First-principles data

At the r2SCAN+rVV10 level, SiHCl3 adsorbed on GaN(0001) with NH2 on 3/4 of the top Ga atoms and NH3 on the remaining 1/4 (coverage 0.95 × 10¹⁴ cm⁻², molecular state) (remark: not checked against measurements; the slab has an unscreened polarization field) shows an E_slab+ads − E_slab − E_ads,free of -0.40 eV.
According to HSE06, Y on Hf's site next to interstitial H in HfSiO4 (I41/amd) (charge -1, spin 1/2, about C1 symmetry, nucleus: O with 1 Si at 1.63 Å, 1 Hf at 2.09 Å and 1 Y at 2.41 Å, 1.9 Å from the atom with the most spin) (remark: this charge is never the stable one) has a ¹⁷O HFC principal value A_ii (lowest in magnitude) of -35.0 MHz, a ¹⁷O A-tensor eigenvalue of intermediate magnitude of -35.6 MHz, a principal component of A(¹⁷O) with the largest absolute value of -107 MHz and a core spin-polarisation contribution to A_iso(¹⁷O) of 19.5 MHz.
According to r²SCAN, an In atom (bonded to 4 O; 3.79 Å from the defect) at an O vacancy holding two H (charge +2; as one H on metal and a hydroxyl; the missing O was bonded to 3 In and 1 Zn; nearest metals Zn at 1.8 Å, In at 2.2 Å, In at 2.3 Å, In at 2.8 Å and In at 3.0 Å) in amorphous In-Zn oxide (In:Zn = 1:1) (remark: not checked against measurements; a learned potential made the glass; without the cell's charged background, about 0.2 eV higher per unit of positive charge; with the core hole its sign may differ) has an In 1s binding energy shift in the initial-state approximation, relative to the In mean in the pristine film of -0.01 eV and an initial-state In 1s core-level binding energy shift relative to the same atom in the defect-free structure of -0.01 eV.
At the r2SCAN-D4//rev-vdW-DF2 level, solid Co(C7H10N2)2(C8H5F3NO)2 (C7H10N2 has SMILES CN(C)c1ccncc1, C8H5F3NO has SMILES [O-]C(=Cc1ccccn1)C(F)(F)F) (molecular crystal, space group P-1, 1 formula unit per primitive cell) (remark: the same calculation in rev-vdW-DF2 missed its lab check on differences between like compounds; a free molecule has an imaginary mode) shows an enthalpy of sublimation at 298 K of 213.2 kJ mol⁻¹.